Simulation summary

PBEsol predicts that AlGa2YN4 (I-4) has a bulk modulus K of 164 GPa.